BaHfSe3 (Cmcm), (001) surface, 13.0 Å film
functional: HISS
theoretical E$_{g}$: 1.8 eV

Bi$_{2}$In$_{12}$AgCu (I4/mmm, tetragonal)
functional: DFT (PBEsol)
K$_{0}$: 46 GPa

PtHf$_{3}$S$_{8}$, neutral $\mathrm{V_{S}}$ (site 2 of 4) in a sheet, 36-atom supercell
functional: HSE06 hybrid DFT
theoretical widest DOS gap near the Fermi level E$_{F}$: 1.701 eV
theoretical HOMO-LUMO gap: 1.701 eV

HfZr4C2N3 (I4mm), Ta substituting for Zr (site 3 of 4), 1 in 20
functional: HISS
electronic density of states near the Fermi level (within about 0.4 eV): 0.210 states/eV per atom

Ni$_{2}$PdPt$_{3}$Fe$_{6}$ (P4/mmm, tetragonal)
functional: DFT (PBEsol)
electronic density of states near the Fermi level (within about 0.4 eV): 0.808 states/eV per atom
electron spin polarization in an energy window around E$_{F}$: -44.18 %
largest on-site spin moment: 2.876 Bohr magnetons

Cs3RbSe12 (P1)
functional: HSE06 hybrid DFT
theoretical E$_{g}$: 2.0 eV

Sn$_{2}$Se$_{3}$Te (Pmn2$_{1}$, orthorhombic), free-standing 2D crystal, 2-layer slab
functional: HSE12s
remark: doubtful
ionisation energy: 5.6 eV

CuRh$_{5}$ (P4/mmm, tetragonal)
functional: HSEsol
theoretical E$_{g}$: 0.0 eV